DFT results

The (100) facet of Ni2ZrGe2 [I4/mmm, #139] (5.7 Å film) was studied in r²SCAN, where its average distance from each atom to its closest neighbor equals 2.380 Å, its film thickness t from the outermost nuclear positions equals 4.409 Å and its minimum atomic pair distance r_min equals 2.230 Å.

Within r²SCAN, the (100) surface of Rb2KTcO4 [I-4] (9.5 Å film) is found to have an average distance from each atom to its closest neighbor of 2.161 Å, a film thickness t from the outermost nuclear positions of 8.535 Å and a minimum atomic pair distance r_min of 1.777 Å.

Within r²SCAN, the (110) facet of MgSc5Ni4 [P4/mmm, #123] (4.5 Å film) is found to have an average distance from each atom to its closest neighbor of 2.510 Å, a film thickness t from the outermost nuclear positions of 2.344 Å and a minimum atomic pair distance r_min of 2.429 Å.

Within r²SCAN+D3(BJ), a two-dimensional crystal of ZrVS2Se2 [P2/m, #10] (2 layers) is found to have an average distance from each atom to its closest neighbor of 2.479 Å, an out-of-plane distance between the outermost atoms of 9.303 Å and an average interlayer spacing of 6.004 Å.

A sheet of In2SeS [Imm2] (2 layers) was studied in r²SCAN+D3(BJ), where its average distance from each atom to its closest neighbor equals 2.554 Å, its out-of-plane distance between the outermost atoms equals 13.78 Å and its average interlayer spacing equals 8.366 Å.

Within HSE, the (100) facet of TiGeO4 [C2/m, #12] (4.7 Å film) is found to have an average distance from each atom to its closest neighbor of 1.842 Å, a film thickness t from the outermost nuclear positions of 3.291 Å and a minimum atomic pair distance r_min of 1.800 Å.

The (010) facet of Pb4SSeTe2 [C2/m, #12] (4.4 Å film) was studied in r²SCAN, where its average distance from each atom to its closest neighbor equals 2.840 Å, its film thickness t from the outermost nuclear positions equals 2.203 Å and its minimum atomic pair distance r_min equals 2.711 Å.

Within GGA-PBEsol, the (110) surface of Co4Pt [I4/m] (8.0 Å film) is found to have an average distance from each atom to its closest neighbor of 2.395 Å, a film thickness t from the outermost nuclear positions of 6.905 Å and a minimum atomic pair distance r_min of 2.335 Å.